intermetallic NiPt7Sn8 [P-3m1, trigonal]
functional: PET-OMat-S (machine-learned potential)
bulk modulus: 119 GPa

Se [Cmcm, orthorhombic]
functional: HSEsol
density of states within about 0.2 eV of the Fermi level: 0.195 states/eV per atom

Y2CI2, Sc_Y in a sheet, 1 in 14
functional: HSE
ionization energy: 5.61 eV

niobium aluminum boride Nb4AlB [P4/mcc, tetragonal], N_i^0, 24-atom cell
functional: OFR2
density of states within about 0.4 eV of the Fermi level: 0.519 states/eV per atom

Cd4ZnS4Se [Imm2, orthorhombic], Ag_Cd (site 4 of 4), 1 in 12
functional: r2SCAN+D3(BJ)-ATM
calculated widest gap near the Fermi level: 1.392 eV
calculated gap between filled and empty levels: 0.000 eV

SiS2 [P21/c, monoclinic], Bi_Si, 1 in 12
functional: TASK
net spin moment of the cell: 1 μB
largest spin moment on one atom: 0.195 μB

nickel hafnium arsenide NiHfAs2 [P4/nmm, tetragonal], (100) slab, 9.5 Å film
functional: r2SCAN-L
work function: 4.42 eV

TaW5Mo6 [Immm], neutral W vacancy (site 1 of 3), 24-atom cell, from the pure elements
functional: PET-OMat-S (machine-learned potential)
formation energy: 3.66 eV

PdPt2NiGe2 [P3m1], (11-20) surface, 8.0 Å film
functional: MACE-MPA-0 (machine-learned potential)
surface energy: 1.26 J/m²

intermetallic TiV2 [Fd-3m, cubic], W_Ti, 1 in 8
functional: r²SCAN
substitution energy: -0.75 eV

BiSb3S6 [P21/m, monoclinic]
functional: GGA-PBEsol
remark: doubtful
static dielectric constant: 75.3

sodium silver carbide NaAgC2 [P4/mmm, tetragonal], Ag_i^0, 32-atom cell
functional: DFT-LDA
remark: doubtful
net spin moment of the cell: 0.000 μB
largest spin moment on one atom: 0.000 μB

intermetallic TiNbVIr, film with its surfaces parallel to the (110) planes, about 13 Å thick, with Pt for the outermost Ir
functional: HSE
density of states within about 0.2 eV of the Fermi level: 0.571 states/eV per atom

calcium nickel zinc phosphide Ca2Ni4ZnP3 [C222, orthorhombic], Se_P (5-fold site), 1 in 9
functional: HSE
density of states within about 0.4 eV of the Fermi level: 0.310 states/eV per atom

intermetallic BaMg4In8 [C2/m, monoclinic], H_i^0, 26-atom cell
functional: AM05
density of states within about 0.4 eV of the Fermi level: 0.390 states/eV per atom

Ti4Rh2Pt2CuAg3Al4 [I-42m]
functional: HSE
formation energy: -0.65 eV per atom

InAlBP3 [P3m1, trigonal]
functional: DFT-LDA
calculated band gap: 0.16 eV

ZnGa2SSe3 [P1, triclinic], Li_Zn, 1 in 5
functional: r²SCAN
substitution energy: 0.37 eV

intermetallic Au2Cu(10-10) surface [P-62m, hexagonal], 19.5 Å film
functional: vdW-DF-C09
remark: doubtful: it includes the strain energy of another functional's geometry
surface energy: 1.69 J/m²

ordered In0.75Ga0.25Se [Cm, monoclinic], 2D sheet, 1 layer
functional: r2SCAN+D3(BJ)
calculated band gap: 1.99 eV

intermetallic V2Ni3 [Cmcm, orthorhombic]
functional: MACE-MPA-0 (machine-learned potential)
bulk modulus: 180 GPa

MnFe2Co [Pmm2], (110) surface, 5.7 Å film
functional: r²SCAN
magnetic moment: 2.89 μB per atom

CsSr2Nb3O10 [P4/mmm], Mo substituting for Nb (6-fold site), 1 in 6
functional: r²SCAN
remark: doubtful
net spin moment of the cell: 0.375 μB
largest spin moment on one atom: 0.135 μB

strontium ruthenium nickel oxide SrRuNiO6 [P312, trigonal], (11-20) slab, 10.0 Å film
functional: r²SCAN
mean distance to the nearest neighbour: 1.877 Å
distance between the film's outermost nuclei: 10.71 Å
shortest distance between two atoms: 1.662 Å

MgZrPd2 [Fm-3m]
functional: mBEEF
volume: 17.1 Å³ per atom

TiSiC2 [P-4m2, tetragonal]
functional: PBEsol+DMFT
largest lasting moment of a d shell in the paramagnet: 0.064 μB
largest instantaneous moment of a d shell: 1.441 μB

Hf5TiMo2N8 [P2/m]
functional: r²SCAN
density: 11.77 g/cm³
mean distance to the nearest neighbour: 2.202 Å
lattice constant a: 5.478 Å
lattice constant b: 3.152 Å
lattice constant c: 10.33 Å
β of the conventional cell: 100.2 °

MoGeSi(100) surface [P4/nmm, tetragonal], 13.6 Å film
functional: optB88-vdW
remark: doubtful: it includes the strain energy of another functional's geometry
surface energy: 2.05 J/m²

hafnium titanium niobium nitride Hf2TiNbN4 [R3m, rhombohedral], (11-20) slab, 4.7 Å film
functional: GGA-PBEsol
density of states within about 0.2 eV of the Fermi level: 0.628 states/eV per atom

Ta4WC2N3 [Cm], neutral N-on-C antisite (site 2 of 2), 30-atom cell, from the pure elements
functional: r2SCAN+D3(BJ)-ATM
formation energy: -1.94 eV

intermetallic Ru3Co5 [Pmm2, orthorhombic]
functional: MACE-MPA-0 (machine-learned potential)
formation energy: 0.12 eV per atom

intermetallic HfNbAu(100) surface [P4/nmm, tetragonal], 6.8 Å film
functional: GGA-PBEsol
surface energy: 2.34 J/m²